Computed values

- orthorhombic WVN2(1 0 0) surface in Imm2, #44, t_film = 5.7 Å: GGA-PBE surface energy per unit area 2.57 J m⁻²
- β-Si3N4(0001) surface, t_film = 7.3 Å: GGA-PBE (remark: doubtful: it includes the strain energy of another functional's geometry) surface energy per unit area 2.68 J m⁻²; vs experiment: Si3N4 (phase not stated): mean surface energy 1.8 J/m² (clean powder surface)
- orthorhombic SnCa(0 1 0) surface in Cmcm, #63, t_film = 16.9 Å: DFT-LDA surface energy per unit area 0.51 J m⁻²
- orthorhombic AlGa2As3(1 1 0) surface in Cmc21, #36, t_film = 11.8 Å: PET-OMAD-S (machine-learned potential) surface energy per unit area 0.63 J m⁻²
- orthorhombic BiAu3(1 0 0) surface in Pmmn, #59, t_film = 11.6 Å: MS2 (remark: doubtful: it includes the strain energy of another functional's geometry) surface energy per unit area 0.91 J m⁻²
- trigonal HfTi2CN2(10-10) surface in P-3m1, #164, t_film = 8.0 Å: WC (remark: doubtful: it includes the strain energy of another functional's geometry) surface energy per unit area 3.39 J m⁻²
- tetragonal Al4CuIr(1 0 0) surface in I422, #97, t_film = 9.1 Å: DFT-LDA (remark: doubtful: it includes the strain energy of another functional's geometry) surface energy per unit area 1.67 J m⁻²
- cubic AlLiF4(1 1 0) surface in P-43m, #215, t_film = 11.7 Å: vdW-DF-cx surface energy per unit area 0.51 J m⁻²
- trigonal CrTiSe2(11-20) surface in P-3m1, #164, t_film = 5.4 Å: GGA-PBE (remark: doubtful: it includes the strain energy of another functional's geometry) surface energy per unit area 0.61 J m⁻²
- monoclinic NbAs2(1 1 0) surface in C2/m, #12, t_film = 6.2 Å: PET-OMAD-S+D3(BJ) (machine-learned potential) surface energy per unit area 2.06 J m⁻²
- RuNi in R-3m, (10-10) surface, 5.2 Å film: GGA-PBE (remark: doubtful: it includes the strain energy of another functional's geometry) surface energy per unit area 2.49 J m⁻²
- tetragonal Pb2TiBeCa(1 0 0) surface in P4/nmm, #129, t_film = 6.7 Å: r2SCAN meta-GGA (remark: doubtful: it includes the strain energy of another functional's geometry) surface energy per unit area 0.76 J m⁻²
- δ′-Ti2N(1 1 0) surface, t_film = 4.4 Å: GGA-PBEsol surface energy per unit area 3.00 J m⁻²
- monoclinic NbTaC2(1 0 0) surface in C2/m, #12, t_film = 6.3 Å: GGA-PBEsol surface energy per unit area 3.54 J m⁻²
- trigonal Sn2GeSeTe2(11-20) surface in P3m1, #156, t_film = 8.5 Å: DFT-LDA (remark: doubtful: it includes the strain energy of another functional's geometry) surface energy per unit area 0.47 J m⁻²
- trigonal InAgAu3(11-20) surface in P3m1, #156, t_film = 9.2 Å: MACE-MPA-0 (machine-learned potential) surface energy per unit area 0.56 J m⁻²